Relaxed structures from a DFT study of interstitial Cu at the Al core of the 30° Shockley partial in AlSb (F-43m)

They can include metastable forms and reference structures, such as a clean host or a free molecule. Learned potentials proposed many of the starting structures, and made any amorphous part.

The defect in the perfect supercell (Al288CuSb288, charge +1), relaxed in r2SCAN:
577
Lattice="22.7057 -21.4071 0 22.7057 21.4071 0 0 0 17.4789" pbc="T T T"
Sb 22.704 -18.728 0.001
Al 25.227 -17.839 0.001
Sb 17.658 -15.157 0.001
Sb 25.224 -15.163 0.001
Al 20.182 -14.267 0.001
Al 27.747 -14.276 0.001
Sb 12.612 -11.59 0
Sb 20.18 -11.592 0.001
Sb 27.744 -11.6 0.001
Al 15.135 -10.699 0.001
Al 22.703 -10.701 0.001
Al 30.267 -10.72 0.003
Sb 15.135 -8.024 0
Sb 22.703 -8.026 0.001
Sb 30.262 -8.042 0.004
Al 32.789 -7.187 0.008
Al 10.089 -7.133 0.001
Al 17.658 -7.133 0
Al 25.223 -7.134 0.002
Sb 10.089 -4.458 0.001
Sb 17.658 -4.458 0
Sb 25.224 -4.458 0
Sb 40.361 -4.458 0.002
Al 5.044 -3.566 0.001
Al 12.612 -3.567 0.001
Al 20.179 -3.565 0.001
Al 27.74 -3.559 0.004
Al 35.344 -3.549 0.048
Sb 5.043 -0.891 0.001
Sb 12.611 -0.892 0.001
Sb 20.179 -0.89 0.001
Sb 27.742 -0.886 0
Sb 35.32 -0.879 0.005
Sb 42.887 -0.887 0.002
Al 0.002 0.004 0.001
Al 7.566 -0.001 0.001
Al 15.134 0 0.001
Al 22.699 0.005 0.001
Al 37.846 0.02 0.013
Sb 7.565 2.675 0.001
Sb 15.134 2.676 0.001
Sb 22.701 2.68 0.001
Sb 30.269 2.69 -0.002
Sb 37.84 2.69 0.003
Al 10.088 3.563 0.001
Al 17.657 3.566 0.001
Al 25.221 3.574 0.001
Al 32.794 3.576 0
Al 40.368 3.577 0.002
Sb 10.088 6.24 0.001
Sb 17.658 6.242 0.001
Sb 25.225 6.249 0.001
Sb 32.795 6.25 0
Al 12.611 7.127 0.001
Al 20.18 7.136 0.001
Al 27.746 7.143 0.001
Al 35.318 7.143 0.001
Sb 12.612 9.805 0.003
Sb 20.181 9.813 0.001
Sb 27.748 9.817 0.001
Al 15.138 10.687 0.002
Al 22.704 10.706 0.001
Al 30.271 10.708 0.001
Sb 15.142 13.366 0.006
Sb 22.704 13.382 0.001
Sb 30.272 13.383 0.001
Al 25.227 14.275 0.001
Sb 25.226 16.95 0.001
Al 20.186 17.845 -0.001
Sb 32.764 -4.491 0.052
Al 21.445 -17.835 2.186
Sb 21.442 -15.159 2.186
Sb 29.009 -15.166 2.186
Al 16.398 -14.264 2.186
Al 23.966 -14.269 2.186
Sb 16.397 -11.59 2.186
Sb 23.964 -11.593 2.186
Sb 31.531 -11.603 2.188
Al 11.35 -10.699 2.185
Al 18.92 -10.699 2.186
Al 26.486 -10.703 2.186
Sb 11.351 -8.024 2.185
Sb 18.919 -8.024 2.185
Sb 26.486 -8.025 2.186
Sb 34.056 -8.041 2.195
Al 36.58 -7.159 2.188
Al 13.873 -7.133 2.185
Al 21.441 -7.133 2.186
Al 29.009 -7.139 2.191
Sb 6.304 -4.458 2.186
Sb 13.874 -4.458 2.185
Sb 21.442 -4.457 2.185
Sb 29.009 -4.459 2.183
Sb 36.59 -4.48 2.204
Al 8.828 -3.567 2.185
Al 16.396 -3.567 2.186
Al 23.962 -3.563 2.186
Al 39.109 -3.558 2.189
Al 31.499 -3.498 2.24
Sb 1.259 -0.889 2.186
Sb 8.827 -0.891 2.186
Sb 16.396 -0.891 2.185
Sb 23.962 -0.888 2.185
Sb 39.104 -0.885 2.19
Sb 31.532 -0.844 2.186
Al 3.783 0.001 2.186
Al 11.35 -0.001 2.186
Al 18.917 0.001 2.186
Al 26.481 0.008 2.187
Al 34.064 0.021 2.195
Al 41.63 0.008 2.187
Sb 3.781 2.676 2.186
Sb 11.35 2.675 2.186
Sb 18.918 2.677 2.186
Sb 26.485 2.682 2.185
Sb 34.059 2.691 2.186
Sb 41.626 2.682 2.186
Al 6.305 3.565 2.186
Al 13.873 3.565 2.186
Al 21.439 3.571 2.186
Al 29.005 3.578 2.186
Al 36.582 3.583 2.189
Sb 13.873 6.242 2.187
Sb 21.441 6.246 2.186
Sb 29.009 6.251 2.185
Sb 36.58 6.255 2.186
Al 8.826 7.127 2.187
Al 16.396 7.131 2.186
Al 23.963 7.14 2.186
Al 31.532 7.142 2.185
Sb 16.398 9.808 2.188
Sb 23.964 9.815 2.186
Sb 31.533 9.816 2.185
Al 11.348 10.686 2.189
Al 18.919 10.704 2.185
Al 26.486 10.709 2.185
Sb 18.919 13.383 2.185
Sb 26.487 13.383 2.186
Al 21.444 14.274 2.185
Al 29.011 14.274 2.185
Sb 21.44 16.95 2.185
Al 23.965 17.843 2.185
Sb 22.704 -18.728 4.37
Al 25.227 -17.838 4.37
Sb 17.659 -15.158 4.37
Sb 25.225 -15.162 4.37
Al 20.182 -14.267 4.37
Al 27.748 -14.273 4.37
Sb 12.612 -11.589 4.371
Sb 20.181 -11.592 4.37
Sb 27.747 -11.596 4.371
Al 15.135 -10.698 4.371
Al 22.703 -10.701 4.37
Al 30.269 -10.71 4.371
Sb 15.135 -8.024 4.37
Sb 22.703 -8.025 4.37
Sb 30.268 -8.031 4.373
Al 10.089 -7.133 4.37
Al 17.658 -7.133 4.37
Al 25.224 -7.133 4.371
Al 32.786 -7.139 4.372
Sb 10.089 -4.458 4.37
Sb 17.658 -4.457 4.37
Sb 25.226 -4.457 4.369
Sb 32.797 -4.458 4.37
Sb 40.364 -4.458 4.372
Al 5.043 -3.566 4.37
Al 12.612 -3.567 4.37
Al 20.18 -3.565 4.371
Al 27.745 -3.561 4.373
Al 35.316 -3.557 4.376
Sb 5.043 -0.891 4.37
Sb 12.612 -0.892 4.37
Sb 20.18 -0.89 4.37
Sb 27.746 -0.886 4.37
Sb 35.321 -0.885 4.373
Sb 42.888 -0.888 4.371
Al 0 0.004 4.37
Al 7.566 -0.001 4.37
Al 15.134 -0.001 4.37
Al 22.7 0.004 4.371
Al 30.261 0.02 4.381
Al 37.844 0.011 4.374
Sb 7.566 2.675 4.371
Sb 15.135 2.675 4.37
Sb 22.701 2.68 4.37
Sb 30.269 2.691 4.372
Sb 37.842 2.684 4.371
Al 10.089 3.564 4.371
Al 17.657 3.567 4.37
Al 25.222 3.574 4.371
Al 32.794 3.579 4.372
Al 40.367 3.575 4.371
Sb 10.088 6.24 4.371
Sb 17.658 6.243 4.371
Sb 25.225 6.248 4.37
Sb 32.795 6.252 4.37
Al 12.611 7.13 4.372
Al 20.179 7.138 4.37
Al 27.746 7.143 4.37
Al 35.318 7.144 4.371
Sb 12.612 9.807 4.374
Sb 20.18 9.814 4.37
Sb 27.748 9.817 4.37
Al 15.135 10.697 4.372
Al 22.703 10.706 4.37
Al 30.271 10.708 4.37
Sb 15.137 13.375 4.375
Sb 22.702 13.382 4.37
Sb 30.272 13.383 4.37
Al 17.659 14.273 4.371
Al 25.226 14.275 4.37
Sb 25.224 16.95 4.37
Al 20.183 17.844 4.371
Al 21.444 -17.835 6.555
Sb 21.442 -15.16 6.555
Sb 29.009 -15.164 6.555
Al 16.398 -14.265 6.555
Al 23.965 -14.27 6.555
Sb 16.397 -11.591 6.555
Sb 23.964 -11.594 6.555
Sb 31.532 -11.598 6.555
Al 11.35 -10.697 6.555
Al 18.92 -10.7 6.555
Al 26.485 -10.704 6.555
Sb 11.35 -8.023 6.555
Sb 18.92 -8.024 6.555
Sb 26.485 -8.027 6.555
Sb 34.054 -8.024 6.555
Al 13.874 -7.133 6.555
Al 21.442 -7.133 6.555
Al 29.004 -7.136 6.555
Al 36.577 -7.136 6.555
Sb 6.303 -4.458 6.555
Sb 13.874 -4.458 6.555
Sb 21.443 -4.457 6.555
Sb 29.008 -4.459 6.555
Sb 36.581 -4.459 6.555
Al 8.827 -3.567 6.555
Al 16.396 -3.566 6.555
Al 23.964 -3.563 6.555
Al 31.524 -3.559 6.555
Al 39.104 -3.56 6.555
Sb 1.259 -0.889 6.555
Sb 8.827 -0.892 6.555
Sb 16.396 -0.891 6.555
Sb 23.962 -0.888 6.555
Sb 31.534 -0.885 6.555
Sb 39.105 -0.886 6.555
Al 3.783 0.002 6.555
Al 11.35 -0.002 6.555
Al 18.918 0.001 6.555
Al 26.482 0.007 6.555
Al 34.055 0.011 6.555
Al 41.629 0.007 6.555
Sb 3.782 2.677 6.555
Sb 11.35 2.674 6.555
Sb 18.919 2.677 6.555
Sb 26.485 2.682 6.555
Sb 34.057 2.684 6.555
Sb 41.626 2.681 6.555
Al 6.305 3.567 6.555
Al 13.873 3.564 6.555
Al 21.439 3.571 6.555
Al 29.004 3.582 6.555
Al 36.581 3.577 6.555
Sb 13.874 6.24 6.555
Sb 21.441 6.247 6.555
Sb 29.008 6.255 6.555
Sb 36.58 6.251 6.555
Al 8.826 7.131 6.555
Al 16.396 7.132 6.555
Al 23.963 7.14 6.555
Al 31.532 7.143 6.555
Sb 16.398 9.808 6.555
Sb 23.964 9.815 6.555
Sb 31.533 9.817 6.555
Al 11.347 10.702 6.555
Al 18.919 10.704 6.555
Al 26.486 10.708 6.555
Sb 18.919 13.381 6.555
Sb 26.486 13.383 6.555
Al 21.443 14.274 6.555
Al 29.01 14.274 6.555
Sb 21.441 16.95 6.555
Al 23.965 17.843 6.555
Sb 22.704 -18.728 8.74
Al 25.227 -17.838 8.74
Sb 17.659 -15.158 8.74
Sb 25.225 -15.162 8.74
Al 20.182 -14.267 8.74
Al 27.748 -14.273 8.74
Sb 12.612 -11.589 8.74
Sb 20.181 -11.592 8.74
Sb 27.747 -11.596 8.74
Al 15.135 -10.698 8.74
Al 22.703 -10.701 8.74
Al 30.269 -10.71 8.739
Sb 15.135 -8.024 8.74
Sb 22.703 -8.025 8.74
Sb 30.268 -8.031 8.737
Al 10.089 -7.133 8.74
Al 17.658 -7.133 8.74
Al 25.224 -7.133 8.739
Al 32.786 -7.139 8.738
Sb 10.089 -4.458 8.74
Sb 17.658 -4.457 8.74
Sb 25.226 -4.457 8.741
Sb 32.797 -4.459 8.74
Sb 40.364 -4.458 8.738
Al 5.043 -3.566 8.74
Al 12.612 -3.567 8.74
Al 20.18 -3.565 8.74
Al 27.745 -3.561 8.737
Al 35.316 -3.557 8.734
Sb 5.043 -0.891 8.74
Sb 12.612 -0.892 8.74
Sb 20.18 -0.89 8.74
Sb 27.746 -0.886 8.74
Sb 35.321 -0.885 8.737
Sb 42.888 -0.888 8.739
Al 0 0.004 8.74
Al 7.566 -0.001 8.74
Al 15.134 -0.001 8.74
Al 22.7 0.004 8.74
Al 30.261 0.02 8.729
Al 37.844 0.011 8.736
Sb 7.566 2.675 8.74
Sb 15.135 2.675 8.74
Sb 22.701 2.68 8.74
Sb 30.269 2.691 8.738
Sb 37.842 2.684 8.739
Al 10.089 3.564 8.739
Al 17.657 3.567 8.74
Al 25.222 3.574 8.74
Al 32.793 3.579 8.738
Al 40.367 3.575 8.739
Sb 10.088 6.24 8.739
Sb 17.658 6.243 8.739
Sb 25.225 6.248 8.74
Sb 32.795 6.252 8.74
Al 12.611 7.13 8.738
Al 20.179 7.138 8.74
Al 27.746 7.143 8.741
Al 35.318 7.144 8.739
Sb 12.612 9.807 8.736
Sb 20.18 9.814 8.74
Sb 27.748 9.817 8.74
Al 15.135 10.697 8.738
Al 22.703 10.706 8.74
Al 30.271 10.708 8.74
Sb 15.137 13.375 8.735
Sb 22.702 13.382 8.74
Sb 30.272 13.383 8.74
Al 17.659 14.273 8.739
Al 25.226 14.275 8.74
Sb 25.224 16.95 8.74
Al 20.183 17.844 8.739
Al 21.445 -17.835 10.924
Sb 21.442 -15.159 10.925
Sb 29.009 -15.166 10.924
Al 16.398 -14.264 10.924
Al 23.966 -14.269 10.925
Sb 16.397 -11.59 10.925
Sb 23.964 -11.593 10.925
Sb 31.531 -11.603 10.922
Al 11.35 -10.699 10.925
Al 18.92 -10.699 10.925
Al 26.486 -10.703 10.924
Sb 11.351 -8.024 10.925
Sb 18.919 -8.024 10.925
Sb 26.486 -8.025 10.924
Sb 34.056 -8.041 10.915
Al 36.58 -7.159 10.922
Al 13.873 -7.133 10.925
Al 21.441 -7.133 10.925
Al 29.009 -7.139 10.919
Sb 6.304 -4.458 10.925
Sb 13.874 -4.458 10.925
Sb 21.442 -4.457 10.925
Sb 29.009 -4.459 10.927
Sb 36.59 -4.481 10.905
Al 8.828 -3.567 10.925
Al 16.396 -3.567 10.925
Al 23.962 -3.563 10.924
Al 39.109 -3.558 10.921
Al 31.499 -3.498 10.87
Sb 1.259 -0.889 10.925
Sb 8.827 -0.891 10.925
Sb 16.396 -0.891 10.925
Sb 23.962 -0.888 10.925
Sb 39.104 -0.885 10.921
Sb 31.532 -0.844 10.924
Al 3.783 0.001 10.925
Al 11.35 -0.001 10.925
Al 18.917 0.001 10.925
Al 26.481 0.008 10.923
Al 34.064 0.021 10.915
Al 41.63 0.008 10.923
Sb 3.781 2.676 10.925
Sb 11.35 2.675 10.924
Sb 18.918 2.677 10.925
Sb 26.485 2.682 10.925
Sb 34.059 2.691 10.924
Sb 41.626 2.682 10.924
Al 6.305 3.565 10.924
Al 13.873 3.565 10.924
Al 21.439 3.571 10.924
Al 29.005 3.578 10.924
Al 36.582 3.583 10.921
Sb 13.873 6.242 10.924
Sb 21.441 6.246 10.924
Sb 29.009 6.251 10.925
Sb 36.58 6.255 10.924
Al 8.826 7.127 10.924
Al 16.396 7.131 10.924
Al 23.963 7.14 10.925
Al 31.532 7.142 10.925
Sb 16.398 9.808 10.922
Sb 23.964 9.815 10.925
Sb 31.533 9.816 10.925
Al 11.348 10.686 10.921
Al 18.919 10.704 10.925
Al 26.486 10.709 10.925
Sb 18.919 13.383 10.925
Sb 26.487 13.383 10.925
Al 21.444 14.274 10.925
Al 29.011 14.274 10.925
Sb 21.44 16.95 10.925
Al 23.965 17.843 10.926
Sb 22.704 -18.728 13.109
Al 25.227 -17.839 13.109
Sb 17.658 -15.157 13.109
Sb 25.224 -15.163 13.109
Al 20.182 -14.267 13.109
Al 27.747 -14.276 13.109
Sb 12.612 -11.59 13.11
Sb 20.18 -11.592 13.109
Sb 27.744 -11.6 13.109
Al 15.135 -10.699 13.11
Al 22.703 -10.701 13.109
Al 30.267 -10.72 13.107
Sb 15.135 -8.024 13.11
Sb 22.703 -8.026 13.11
Sb 30.262 -8.042 13.106
Al 32.789 -7.187 13.102
Al 10.089 -7.133 13.11
Al 17.658 -7.133 13.11
Al 25.223 -7.134 13.109
Sb 10.089 -4.458 13.11
Sb 17.658 -4.458 13.11
Sb 25.224 -4.458 13.11
Sb 32.764 -4.491 13.057
Sb 40.361 -4.459 13.108
Al 5.044 -3.566 13.11
Al 12.612 -3.567 13.11
Al 20.179 -3.565 13.11
Al 27.74 -3.559 13.106
Al 35.344 -3.549 13.061
Sb 5.043 -0.891 13.11
Sb 12.611 -0.892 13.11
Sb 20.179 -0.89 13.11
Sb 27.742 -0.886 13.111
Sb 35.32 -0.879 13.105
Sb 42.887 -0.887 13.108
Al 0.002 0.004 13.109
Al 7.566 -0.001 13.11
Al 15.134 0 13.11
Al 22.699 0.005 13.109
Al 30.256 0.02 13.112
Al 37.846 0.02 13.097
Sb 7.565 2.675 13.11
Sb 15.134 2.676 13.109
Sb 22.701 2.68 13.11
Sb 30.269 2.69 13.112
Sb 37.84 2.69 13.107
Al 10.088 3.563 13.11
Al 17.657 3.566 13.109
Al 25.221 3.574 13.109
Al 32.794 3.576 13.11
Al 40.368 3.577 13.108
Sb 10.088 6.24 13.109
Sb 17.658 6.242 13.109
Sb 25.225 6.249 13.11
Sb 32.795 6.25 13.11
Al 12.611 7.127 13.109
Al 20.18 7.136 13.109
Al 27.746 7.143 13.109
Al 35.318 7.143 13.11
Sb 12.612 9.805 13.107
Sb 20.181 9.813 13.109
Sb 27.748 9.817 13.109
Al 15.138 10.687 13.108
Al 22.704 10.706 13.11
Al 30.271 10.708 13.11
Sb 15.142 13.366 13.104
Sb 22.704 13.382 13.109
Sb 30.272 13.383 13.11
Al 17.663 14.268 13.113
Al 25.227 14.275 13.11
Sb 25.226 16.95 13.11
Al 20.186 17.845 13.111
Al 21.448 -17.832 15.294
Sb 21.442 -15.158 15.294
Sb 29.009 -15.165 15.294
Al 16.397 -14.266 15.294
Al 23.966 -14.27 15.294
Sb 16.396 -11.591 15.294
Sb 23.962 -11.595 15.294
Sb 31.53 -11.602 15.294
Al 11.35 -10.698 15.294
Al 18.919 -10.7 15.294
Al 26.484 -10.708 15.294
Sb 11.35 -8.024 15.294
Sb 18.919 -8.025 15.294
Sb 26.481 -8.032 15.294
Sb 34.055 -8.04 15.294
Al 29.005 -7.158 15.294
Al 36.586 -7.186 15.294
Al 13.873 -7.133 15.294
Al 21.441 -7.133 15.294
Sb 6.304 -4.458 15.294
Sb 13.873 -4.458 15.294
Sb 21.441 -4.458 15.294
Sb 28.988 -4.481 15.294
Sb 36.636 -4.491 15.294
Cu 34.054 -4.04 15.294
Al 8.828 -3.567 15.294
Al 16.396 -3.566 15.294
Al 23.961 -3.563 15.294
Al 31.477 -3.549 15.294
Al 39.165 -3.499 15.294
Sb 1.259 -0.889 15.294
Sb 8.827 -0.892 15.294
Sb 16.395 -0.891 15.294
Sb 23.96 -0.888 15.294
Sb 31.527 -0.879 15.294
Sb 39.103 -0.845 15.294
Al 3.783 0.001 15.294
Al 11.35 -0.002 15.294
Al 18.917 0.001 15.294
Al 26.478 0.009 15.294
Al 34.055 0.006 15.294
Al 41.642 0.018 15.294
Sb 3.781 2.677 15.294
Sb 11.35 2.674 15.294
Sb 18.918 2.677 15.294
Sb 26.484 2.683 15.294
Sb 34.056 2.68 15.294
Sb 41.628 2.689 15.294
Al 6.305 3.565 15.294
Al 13.873 3.564 15.294
Al 21.439 3.571 15.294
Al 29.003 3.582 15.294
Al 36.58 3.576 15.294
Sb 13.873 6.24 15.294
Sb 21.441 6.246 15.294
Sb 36.578 6.25 15.294
Sb 29.008 6.254 15.294
Al 8.826 7.127 15.294
Al 16.397 7.128 15.294
Al 23.963 7.14 15.294
Al 31.532 7.143 15.294
Sb 16.399 9.805 15.294
Sb 23.964 9.815 15.294
Sb 31.533 9.817 15.294
Al 11.349 10.681 15.294
Al 18.921 10.7 15.294
Al 26.487 10.708 15.294
Sb 18.923 13.378 15.294
Sb 26.487 13.383 15.294
Al 21.447 14.273 15.294
Al 29.011 14.274 15.294
Sb 21.443 16.949 15.294
Al 23.967 17.843 15.294
Al 30.256 0.02 17.477
Al 17.663 14.268 17.476
